Computed values

compound & symmetry & case & theory & remark & result \\
\hline
the W adatom on bcc W(211) & - & ideal cut & RPBE & the same calculation in r2SCAN missed its lab check & hopping barrier along [1̄11] 0.79 eV; diffusion activation energy EA ∥ [1̄11] (formation plus migration) 1.84 eV; migration barrier across [1̄11] 1.75 eV; Q (E_form + E_mig, diffusion ⊥ [1̄11]) 2.79 eV \\
hafnium dioxide & Pca2₁ & interstitial zirconium diffusion, path: the lowest for long-range travel along one line, charge +4 & HSE06 & depends on the cell's size; not checked against measurements & barrier height for migration 2.87 eV \\
PtAl2 & Fm-3m & Al on Pt's site paired with one Pt vacancy & r2SCAN & this method missed its lab check on diffusion in compounds; a lower path may exist & barrier height for migration 2.33 eV; sum of defect formation energy and migration barrier, stoichiometric crystal at 300 °C 5.50 eV \\
Al surface vacancy on Al₈Mo₃(201) (C2/m, Al-terminated) & - & β = 101° unit cell, top atoms displaced to the lowest-energy structure found in the original surface cell & PBEsol & the same calculation in r2SCAN missed its lab check on pure metals' adatoms; its lowest form is 3 × Al vacancy plus 2 × Al adatom; a lower form of the defect may exist; may depend on the cell's size; this form of the face wouldn't be stable in equilibrium & migration barrier across [01̄0] 1.43 eV; transition-state energy relative to the unreconstructed defect for migration perpendicular to [01̄0] 1.20 eV \\
diffusion of the pair of substitutional Cu and a vacancy on N sites along the Σ5 (310)[001] symmetric tilt grain boundary in rock-salt TiN & - & - & r2SCAN & not checked against measurements & migration barrier Em, [001] direction 4.52 eV; migration barrier Em, [13̄0] direction 3.57 eV; minimum migration barrier over directions, relative to the bulk value 0.66 eV; migration barrier in the easiest direction minus the bulk's, plus the segregation energy -3.75 eV \\
beta-Si3N4 & P63/m & Al migration by the interstitial mechanism, path: the lowest for long-range travel along one line, charge +3 & HSE06 & not checked against measurements & barrier height for migration 0.24 eV; pressure derivative of the migration barrier, dE_m/dP 0.8 Å^3; strain derivative of the migration barrier for biaxial strain in the (001) plane (tensile positive) -47 meV/%; strain derivative of the migration barrier for uniaxial stress along [100] (tensile strain positive) -13 meV/% \\
zirconium mononitride & Fm3̄m & cobalt diffusing by the vacancy mechanism, occupying the N lattice site, associated with a missing N atom & RPBE on r²SCAN geometries & not checked against measurements; activation energies built on it missed their lab check & migration energy for three-dimensional diffusion 2.68 eV; highest saddle-point energy for solute jumps, relative to the most stable solute–vacancy pair 2.23 eV \\
Si adatom on Si/Ti-terminated C54 TiSi2(100) & - & ideal cut, with a the shortest axis and c the longest & PBEsol & the same calculation in r2SCAN missed its lab check on pure metals' adatoms; a lower path may exist; this ideal face wouldn't be stable in equilibrium; the path runs obliquely to this direction & hopping barrier along [01̄1] 1.29 eV; migration barrier across [01̄1] 1.29 eV \\